{"formula": "the reaction chd* → cyclo[CH2CHCHCHCHCH]* + H* on Si-terminated C49-TiSi2(021) (axes a < c < b)", "case": "chd: 1,3-cyclohexadiene", "xc": "harmonic transition-state theory on rev-vdW-DF2", "remark": "this method missed its lab check on barriers; the surface itself rearranges", "lg(k_rev/s⁻¹) at 300 °C, site-normalised, unit coverages": 4.8}
{"formula": "amorphous SiO2 film surface with an areal OH density of 4.1/nm²", "case": "reaction O-H* + Ir(acac)3 → O-Ir(acac)2* + Hacac (Ir(acac)3 = tris(acetylacetonato)iridium) at a full inhibitor layer of (dimethylamino)trimethylsilane (bound by SiMe3(NMe2) + H* → SiC3H9* + C2H7N; 2.8 per nm²), 1.45 nm² cell, gas at 10 Pa", "xc": "transition-state theory on ωB97M-V//r2SCAN+rVV10", "remark": "not checked against measurements; crowded by its periodic images; from a constrained structure, not a true saddle; one patch of a glass that a learned potential made; the slab has a lower form; with estimated vibrations", "Arrhenius activation energy of the reaction from the adsorbed state at 250 °C [eV]": 4.22, "log10 of the forward rate constant from the adsorbed state (s⁻¹) at 250 °C": -30.2}
{"formula": "gaseous AgCp⁺", "case": "cation of: (cyclopentadienyl)silver", "xc": "ωB97M-V//ωB97X-D3(BJ)", "2S+1 (ground state)": 2}
{"formula": "gas-phase dissociative ionization e⁻ + Ir(C5Me5) → Ir + C5Me5⁺ + 2 e⁻", "xc": "r2SCAN-D4//ωB97X-D3(BJ)", "remark": "not checked against measurements; includes a large, rough spin-orbit shift; a ground state's spin is unsure", "0 K thermochemical limit for the reaction [eV]": 9.82}
{"formula": "nitrogen substituting for oxygen in amorphous indium gallium zinc oxide (In:Ga:Zn = 2:3:1)", "case": "at an O site originally bonded to Ga at 1.86 Å, In at 2.05 Å, Ga at 2.23 Å", "xc": "HSE06", "remark": "a learned potential made the glass; not checked against measurements, and a related check on crystals missed; the RPA puts such levels lower in energy; one site in one model; may include the glass's own relaxation", "trap depth Ec − Et (1−/1+) [eV]": 0.87}
{"formula": "missing O atom with S added, near the boundary of amorphous Al2O3 on amorphous InGaZnO4", "case": "2.0 Å into the amorphous Al2O3 from interface 1", "xc": "HISS", "remark": "one site in one model; one charge is only metastable; the same calculation in HSE06 missed its lab check", "E(+2/+1) − EV, with EV of amorphous InGaZnO4 [eV]": 3.74}
{"formula": "monoclinic HfO2", "sg": "No. 14", "case": "interstitial Ir, charge -1, atom: Ir with 4 O at 2.00 to 2.55 Å and 5 Hf at 2.59 to 2.80 Å, part of the defect", "xc": "PBEsol ΔSCF on r2SCAN geometries", "remark": "such values missed their lab check, which had only other elements; the frozen core may make Ir's shifts too large", "Ir 4f XPS chemical shift vs. Ir on the Hf site (q = -1) [eV]": -2.29}
{"formula": "H-transfer step from adsorbed AlHCl to the W(110) surface, AlHCl* → AlCl* + H*", "xc": "r2SCAN+rVV10//rev-vdW-DF2", "remark": "this method puts whole depositions too far uphill", "reaction energy relative to isolated adsorbed species, without coadsorbate interactions [eV]": -0.21}
{"formula": "Al", "sg": "Fm-3m", "case": "in shear on (001) along [110], other stresses relaxed", "xc": "PBEsol", "remark": "the same calculation in r2SCAN missed its lab check; in r2SCAN an instability sets in before the peak", "ideal shear strength τ_max (first peak of true stress vs. strain) [GPa]": 5.34}
{"formula": "wurtzite ZnO doped with 50% Be on the cation sites", "case": "stress-free, one quasi-random Zn24Be24O48 cell", "xc": "LDA", "remark": "not checked against measurements", "longitudinal sound velocity v33^D [km s⁻¹]": 7.89}
{"formula": "the gas-phase dissociative ionization e⁻ + MnI(CO)4 → Mn(CO)4⁺ + I + 2 e⁻", "xc": "r2SCAN-D4//ωB97X-D3(BJ)", "remark": "not checked against measurements; a ground state's spin is unsure", "0 K thermochemical limit for the reaction [eV]": 10.70}
{"formula": "aqueous Si–H cleavage reaction between H3PO4 and Si(OSiH3)3-H (a molecular model of the native oxide layer on Si)", "case": "3 further explicit waters, etchant at 1 mol/L, associative path", "xc": "ωB97M-V/SMD//B3LYP-D4", "remark": "this method missed its lab check; in ωB97M-V/SMD it lies below a neighboring minimum, so is no barrier from that side", "ΔG‡(TS1) vs. separated reactants (Si–O formation + H transfer, 25 °C) [kJ/mol]": 66.5}
{"formula": "zinc indium gallium oxide ZnInGaO4", "sg": "No. 160", "case": "substitutional La impurity at the In site, ordered model, neutral, 1e20 defects/cm³, averaged over directions", "xc": "r2SCAN + T-matrix and Boltzmann transport", "remark": "this method missed its lab check; the real, disordered material conducts heat much less well", "lattice thermal conductivity at 300 K with a boundary scattering length of 20 nm [W/m·K]": 5.35, "lattice thermal conductivity at 300 K with a boundary scattering length of 100 nm [W/m·K]": 9.26, "lattice thermal conductivity at 300 K with a boundary scattering length of 1000 nm [W/m·K]": 15.4}
{"formula": "one Re atom on free-standing pristine monolayer 1T-PtSe2", "case": "at the transition state for passing through", "xc": "r2SCAN+rVV10", "sheet deformation energy [eV]": 5.36}
{"formula": "N solute at the Σ13 (31-40)/[0001] symmetrical tilt grain boundary of hcp Ru", "case": "one solute atom per 0.83 nm²", "xc": "r2SCAN", "remark": "not checked against measurements; the host has moments that may be an artifact", "ΔE_seg,FS from interstitial bulk Ru, minimum-energy site on either fracture surface, negative if bound [eV]": -2.70}
{"formula": "amorphous Si3N4 surface with 4.3 NH2 and 4.3 NH groups per nm²", "case": "Cl atom (bonded to Si; Cl-Si 2.20 Å; one of 2 alike) of intact adsorbed Si2Cl6, coverage 0.86 per nm²", "xc": "HSE06 ΔSCF on r2SCAN+rVV10 geometries", "remark": "not checked against measurements; one small patch, and a learned potential made the glass; the surface is metastable, as it has a lower form", "chemical shift ΔEb of the chlorine 2p3/2 binding energy relative to chlorine bonded to silicon in Si2Cl6 vapour [eV]": -3.88}
{"formula": "ScBr3···HCOOH precursor complex on the gas-phase protolysis pathway to Sc(HCOO)Br2 + HBr", "case": "singlet", "xc": "ωB97X-D3(BJ)", "distance between the H and Br atoms that become bonded in the reaction [angstrom]": 2.21, "H-Br MBO (bond formed on reaction)": 0.17}
{"formula": "isolated neutral Al–P diatomic system", "case": "lowest electronic state found", "xc": "scalar-relativistic r2SCAN", "highest occupied orbital eigenvalue εH at 0.125 Å [eV]": -3.94, "highest occupied orbital eigenvalue εH at 0.15 Å [eV]": -4.28, "highest occupied orbital eigenvalue εH at 0.2 Å [eV]": -5.04, "highest occupied orbital eigenvalue εH at 0.25 Å [eV]": -5.70, "highest occupied orbital eigenvalue εH at 0.3 Å [eV]": -6.07, "highest occupied orbital eigenvalue εH at 0.35 Å [eV]": -5.07}
{"formula": "bare TiN(100) vs. amorphous SiO2 (4.1 OH nm⁻²)", "case": "initial uptake of (1-ethyl-1,4-cyclohexadiene)(ethylbenzene)ruthenium after the inhibitor butylphosphonic acid (100 Pa; a full layer wherever it stays), precursor at 10 Pa", "xc": "transition-state theory on optB88-vdW//r2SCAN+rVV10 (no better than guessing on published processes)", "remark": "r2SCAN+rVV10 missed its lab check on sticking probabilities; first steps on ideal surfaces, not a film's selectivity; one patch of a glass that a learned potential made; the reference surface relaxed to a lower form; the slab has a lower form; this approach missed its lab check on selectivity; uptake on SiO2 may be too low; uptake on TiN(100) may be too low", "log₁₀ of the uptake selectivity ratio, TiN(100) over SiO2, at 150 °C": -73.7, "log₁₀ of the uptake selectivity ratio, TiN(100) over SiO2, at 250 °C": -60.7, "log₁₀ of the uptake selectivity ratio, TiN(100) over SiO2, at 350 °C": -51.8}
{"formula": "cubic BAs", "sg": "No. 216", "case": "substitutional Mo impurity at the B site", "xc": "DD-RSH-CAM", "zero-phonon line energy E_ZPL for capture of an electron by the defect with charge +1 [eV]": 1.15, "Franck–Condon relaxation energy on electron trapping by the +1 charge state [eV]": 0.11, "mean phonon energy Eph for capture of an electron by the +1 charge state [meV]": 52, "lower bound to the Huang-Rhys S factor for electron capture at a centre in charge state +1": 2.1, "configuration-coordinate crossing-point barrier for electron capture by the +1 charge state [eV]": 2.49, "photoluminescence peak energy for radiative recombination of a conduction-band electron with the defect in charge state +1 [eV]": 1.04}
{"formula": "wurtzite GaN", "sg": "P63mc", "case": "Ca on Ga's site next to a vacancy of N, net spin 1 μB at charge +1 and 0 μB at charge 0", "xc": "DD-r2SCAN", "remark": "such values missed their lab check", "emission FWHM at 0 K for electron capture in charge state +1 [eV]": 0.41}
{"formula": "monoclinic HfO2(010) between Mo(110) electrodes", "case": "mean line of the regular O atoms 3 to 5.5 Å from the metal in the monoclinic HfO2(010) in a stack", "xc": "PBEsol on r2SCAN geometries", "remark": "one small model of the interface", "σ of the initial-state O 1s core-level shifts over atoms [eV]": 0.32}
{"formula": "D022 Al3Ta", "sg": "No. 139", "case": "r2SCAN structure", "xc": "LAK", "ballistic conductance per unit area across the (001) plane [×10¹⁵ S/m²]": 0.147, "ballistic conductance per unit area across the (100) plane [×10¹⁵ S/m²]": 0.128, "ballistic conductance per unit area across the (110) plane [×10¹⁵ S/m²]": 0.125, "ballistic conductance per unit area across the (101) plane [×10¹⁵ S/m²]": 0.136, "ballistic conductance per unit area across the (111) plane [×10¹⁵ S/m²]": 0.130}
{"formula": "B-Ta2O5", "sg": "No. 15", "case": "interstitial C", "xc": "r2SCAN", "C–O nearest-neighbour bond length for charge +4 [angstrom]": 1.27, "C–O nearest-neighbour bond length for charge 0 [angstrom]": 1.26, "C–O nearest-neighbour bond length for charge -2 [angstrom]": 1.48}